Calculated properties

(01-12) InF₃, reaction In* + 3 F* + CH3OH(g) → In vacancy + InF2(OCH3)(g) + HF(g) at a top In atom (originally bonded to 6 F), 1.17 nm² cell | rev-vdW-DF2//r²SCAN+rVV10 (remark: r2SCAN+rVV10 missed its lab check on which materials etch) | overall reaction energy per atom removed 4.53 eV